1. Al$_{2}$AsP in P$\bar{4}$m2: PBE+D3(BJ) energy of mixing ΔE$_{mix}$ (reference states: AlP and AlAs, both in space group F$\bar{4}$3m) 8.382 meV atom⁻¹